First-principles data

Crystal & Symmetry & Functional & Computed electronic band gap [eV] & measured \\
\hline
Mg1 Te8 & P1 & r²SCAN+rVV10 & 0.54 & - \\
Be2 Ge1 P4 Si1 & I$\bar{4}$ & HSE06 & 1.56 & - \\
Ca3Mg6Si5 & P63/m & HSE06 & 0.55 & - \\
beryllium telluride & F$\bar{4}$3m & HSE06 & 2.70 & band gap 2.8 eV \\
NaInGeSe4 & I-4 & DD-r²SCANH with spin-orbit coupling & 3.06 & - \\
Mg2 Se1 Te1 & P3m1 & HSE06 & 2.66 & - \\
CuAlSi2As4 & I-4 & DD-r²SCANH with spin-orbit coupling & 1.37 & - \\
Ba1 Be2 S3 & Cmcm & HSE06 & 3.92 & - \\